formula; system; method; remark; Ni 2p3/2 BE shift from Ni with 4 bonded C neighbors in Ni(CO)4 vapor (WF of the adsorbate-free surface added) [eV]; core-hole relaxation component of the nickel 2p3/2 binding energy shift relative to Ni bonded to 4 C in an isolated Ni(CO)4 molecule, vacuum-aligned by adding the work function of the adsorbate-free slab [eV]
bare, unpassivated NiSi(010) (space group No. 62, Pnma setting, b shortest); Ni atom (bonded to 8 C) of intact adsorbed NiCp2, coverage 0.89 per nm²; r2SCAN ΔSCF on r2SCAN+rVV10 geometries; "not checked against measurements; the thin slab distorts; the surface is metastable, as it has a lower form; partly dissociated, with a bond stretched by over 18%; a charge-transfer final state, so the main line may lie higher; less sure for a transition metal in a compound"; -3.84; -2.03